Cs1 I2 [C2/m, monoclinic] | r²SCAN+rVV10 | calculated least direct gap: 1.67 eV | calculated band gap with spin-orbit coupling: 1.57 eV
C₁₀H₁₂I₂N₂ [P1̄, triclinic] | r²SCAN+rVV10 | mean electron effective mass: 6.00 electron masses